Calculated properties

| Crystal | Case | Functional | Remark | Result |
|---|---|---|---|---|
| a-In–Ga–Zn–O with cation ratio In:Ga:Zn = 2:1:2 | H atom (neighbours Ga at 1.66 Å (which has 3 O), Zn at 1.68 Å (3 O); nearest O at 2.79 and 2.80 Å) at an O vacancy holding one H (charge 0; as H on metal; the missing O was bonded to 1 In, 1 Ga and 1 Zn; nearest metals Ga at 1.8 Å, Zn at 1.9 Å, In at 2.7 Å, Zn at 3.0 Å and Zn at 3.3 Å) | HSE06 on r²SCAN geometries | not checked against measurements; a learned potential made the glass; it may ionize in a larger cell; this form is never the stable one in HSE06 | isotropic ¹H hyperfine coupling 21 MHz; principal ¹H hyperfine value (smallest in size) 17.1 MHz; principal ¹H hyperfine value (middle in size) 17.5 MHz; principal ¹H hyperfine value (largest in size) 28.3 MHz |
| perovskite modification of CaTiO3 | (001) film at -1% biaxial strain, space group Pm, pseudocubic axes a ≤ b, single domain at 0 K and fixed strain | PBEsol | the same calculation in r2SCAN+rVV10 missed its lab check; functionals disagree on whether it's polar; seems to include a switch that may be irreversible; the cell is polar, so this may be a frozen ferroelectric's response; r2SCAN+rVV10 overestimates undoped CaTiO3's permittivity | permittivity between fields of ±1 MV/cm (normal to the film) 258; polarization induced by 1 MV/cm (normal to the film, in the stiffer sense) 7.55 μC/cm²; energy density stored at 1 MV/cm (normal to the film, in the stiffer sense) 3.32 J/cm³ |